First-principles data

Q: What does PBEsol give for ScTaAlGaSi2 (C2) (remark: doubtful: it includes the strain energy of another functional's geometry)?
A: The ΔE_mix vs. C2 ScTaGa2Si2 and C2 ScTaAl2Si2 is 3.889 meV per atom.